Simulation summary

The band of the C-C stretch of CH3 bonded to C (mixed with the rock of CH3 bonded to C; the higher in wavenumber of 2 such; one mode per cell) at the reacting site after the step O-HfCl3* + iPrOH → O-HfCl2(OiPr)* + HCl (earlier: HfCl4 binds at O-H and loses Cl as HCl) on α-cristobalite SiO2(101) with 4.9 single silanols per nm² (1.6 nm² cell) was studied in GGA-PBEsol (remark: another conformer than in r2SCAN+rVV10; the product may have lower forms), where its average length of the stretching bonds equals 1.517 Å.